Computed values

When Ni replacing Si at a (111) twin boundary in NiSi (MnP-type) (number of solute atoms per unit GB area = 0.88 nm⁻²) is calculated with GGA-PBEsol (remark: not checked against measurements), the minimum E_seg with respect to an equivalent bulk NiSi site (negative if bound) is -1.10 eV.